Calculations on Ca2MnNiO6 (P4/mmm) with GGA-PBEsol yield an enthalpy of formation of -1.98 eV per atom. With rev-vdW-DF2, we obtain for SnPbO2 (Pmn21) an enthalpy of formation of -1.29 eV per atom.